Simulation summary

bare Ta(110) surface, ordered monolayer of the alkyne C20H38 (R-C≡CH → RCC* + ½ H2, R = octadecyl) by BEEF-vdW on rev-vdW-DF2 geometries (remark: not checked against measurements; a small difference, which magnifies errors) -> energy change per molecule added on taking the packing density from 3.72 to 4.35 per nm² (negative if energy is released) -5.1 eV, energy change per molecule added on taking the packing density from 4.35 to 5.21 per nm² (negative if energy is released) -3.4 eV
cubic iridium [No. 225], randomly distributed substitutional F on Ir sites, mean over directions with stationary atoms, 2.9 defects for every 100 sites of the host lattice by LDA + Kubo-Greenwood on PBEsol geometries (remark: many defects may have changed form on relaxing; not fully relaxed) -> residual electrical resistivity 14.3 uOhm cm, ρ_res/c (c = defect concentration) 5.0 μΩ cm per % of sites
short-circuited metal-insulator-metal stack (metal: Pt(111), insulator: wurtzite AlN(0001)), 8 cation planes thick, fcc Pt strained to fit the film, abrupt single-domain model, with 1/3 N added for each outermost cation at its top interface, polarized toward the top interface by PBEsol with a finer k-mesh on r2SCAN+rVV10 geometries (remark: the same calculation in HSE06 missed its lab check; an electrode reconstructed) -> electron barrier height for polarization directed away from the interface 2.98 eV, electron barrier Φe at the interface with positive bound polarization charge 2.55 eV, hole barrier height for polarization directed away from the interface 1.23 eV, p-type SBH (polarization into the interface) 1.65 eV
non-crystalline In–Ga–Zn oxide with [In]:[Ga]:[Zn] = 1:4:1, O atom (bonded to 3 Ga and 1 Zn at 1.83 to 2.24 Å), melt-quench model no. 8, without defects by DFT (r2SCAN) (remark: such values missed their lab check; a learned potential made the glass) -> C_Q(¹⁷O) -2.86 MHz, asymmetry ηQ of the quadrupole coupling tensor 0.84